Formula  Symmetry  Method  Remark  Electron-phonon coupling parameter  Electron–phonon transport coupling parameter λtr for current along a  Transport electron-phonon coupling constant λtr along b  λtr along the c axis  ω_log [meV]
orthorhombic Ta₃B₄  Immm  PBEsol  not checked against measurements  0.340  0.333  0.353  0.352  30.1